DFT results

r2SCAN meta-GGA predicts that a neutral Ti monovacancy (next to 8 Mo and 6 Ti) in Ti₃Mo₂Cu (space group P4/mmm, #123) (24-atom supercell) has a mean outward shift of the defect site's first shell of neighbours of -0.033 Å and a largest shift of a host atom of 0.062 Å.
r2SCAN meta-GGA gives the (100) surface of MgGa2SiN4 (space group I-42m) (6.8 Å film) a mean distance to the nearest neighbour of 1.810 Å, a distance between the film's outermost nuclei of 6.508 Å and a shortest distance between two atoms of 1.696 Å.
MS0 predicts that Ti2TaNbCo4Al4 (space group Cm) has a density of states within about 0.4 eV of the Fermi level of 0.579 states/eV per atom.
HSE06 hybrid DFT predicts that a (100)-oriented TiB surface (space group Cmcm, #63) (9.8-Å-thick slab) (remark: doubtful: it includes the strain energy of another functional's geometry) has a surface energy of 3.50 J/m2.
HSE06 hybrid DFT gives a Sn substitutional on Pb (site 4 of 4) in ordered PbS₀.₈₇₅Se₀.₁₂₅ (space group Cmmm, #65) (x_Sn = 12.5%) a calculated widest gap near the Fermi level of 0.555 eV and a calculated gap between filled and empty levels of 0.555 eV.
PET-OMAD-S (machine-learned potential) gives La substituting for Mo in MoN (space group P3m1) (1 in 18) a substitution energy of 1.37 eV.
r2SCAN meta-GGA predicts that Ti substituting for Al in beta1-Cu3Al (space group Fm-3m) (1 in 8) has a lattice constant a of 5.795 Å, a mean distance from the doped site to its 8 nearest neighbours of 2.557 Å and a change in volume per atom of 0.666 %.
r2SCAN meta-GGA gives the (110) surface of YScInAl (space group F-43m) (7.5 Å film) a work function of 3.85 eV.